| compound | symmetry | system | method | result |
|---|---|---|---|---|
| layered hexagonal MgMoN$_{2}$ | - | Mo-on-N antisite | r²SCAN with HSE06 band edges | unpaired electron number in the q = +1 state 2; unpaired electron number in the q = 0 state 1; unpaired electron number in the q = -1 state 0.00; unpaired electron number in the q = -2 state 1 |
| BaHfN2 | P4/nmm | - | r2SCAN meta-GGA | formation enthalpy -1.57 eV/atom |